Calculated properties

With r²SCAN+rVV10, we obtain for a (010) slab of orthorhombic AuBrCs3 (space group Ama2, no. 40) a surface energy of 0.1 J m-2.

With r2SCAN, we obtain for orthorhombic BiLaO4 (space group Cmc21, no. 36) an average volume per atom of 15 Å³ per atom.

With HSE06, we obtain for tetragonal AlGaHfN4Zn (space group I-4, no. 82) a calculated E_g (direct) of 4.19 eV, a calculated density of 6.79 g cm⁻³ and an energy above the lowest-energy combination of other phases of 95 meV/atom.

Calculations on cubic BeK2Si4 (space group F-43m, no. 216) with HSE06 yield a calculated VBM–CBM gap of 2.1 eV.

With r2SCAN, we obtain for HoScS3 (space group Pnma) an average volume per atom of 21 Å³ per atom.

Calculations on cubic perovskite CsF3Mg with HSE06 yield an average volume per atom of 15 Å³ per atom.

Calculations on tetragonal Al2BeN4Si (space group I-4, no. 82) with r²SCAN+rVV10 yield a calculated density of 3.27 g cm⁻³, an energy above the lowest-energy combination of other phases of 39 meV/atom and a cohesive energy (E_coh) of 5.95 eV per atom.

With r2SCAN, we obtain for rhombohedral B12Cl12Sn (space group R3, no. 146) a calculated density of 2.05 g cm⁻³, an energy above the lowest-energy combination of other phases of -90 meV/atom and a cohesive energy (E_coh) of 4.55 eV per atom.

With r²SCAN+rVV10 with the gap of HSE06, with independent particles, we obtain for triclinic As7B55BeSi7 (space group P1, no. 1) a largest principal refractive index in the long-wavelength limit of 2.86 and an oscillator energy in the single-oscillator model of refractive index dispersion of 6.5 eV.

Calculations on a (100) slab of tetragonal HgMgP4Sn2 (space group I-4, no. 82) with r²SCAN+rVV10 yield a surface energy of 0.8 J m-2.

Calculations on a (212) slab of tetragonal Al2HfZn (space group P4/mmm, no. 123) with r2SCAN yield a surface energy of 1.8 J m-2.

In experiments on CaTiO3 (Pnma), the band gap is 3.4 eV (ceramic, approximate). Calculations on CaTiO3 (space group R3c) with DD-r²SCANH yield a calculated VBM–CBM gap of 4.9 eV.

With r²SCAN+rVV10, we obtain for Sn6As7P (space group C2) a shear modulus G of 27 GPa and a tensile modulus of 67 GPa.

In the lab, O3Ti2 (corundum, R-3c) shows a band gap of 0.2 eV (approximate, semiconducting phase below 390 K). Calculations on monoclinic O3Ti2 (space group C2/c, no. 15) (double counting: following, bands: r2scan, kelvin: 600, wavelength: 633) with r²SCAN+DMFT at 600 K with no U on the anions (remark: as a metal, which may be false) yield a PM-state gap in the DMFT optical-response calculation of 0.0 eV and a DMFT optical spectral weight below 0.5 eV relative to band theory of 100 %.

With r2SCAN, we obtain for TlCd4O5 (space group R-3m) an average volume per atom of 14 Å³ per atom.

As measured, LiNbO3 (R3c) has a density of 4.64 g/cm³ (trigonal, X-ray density). With r2SCAN, we obtain for trigonal LiNbO3 a calculated density of 4.64 g cm⁻³, an energy above the lowest-energy combination of other phases of -27 meV/atom and a cohesive energy (E_coh) of 6.10 eV per atom.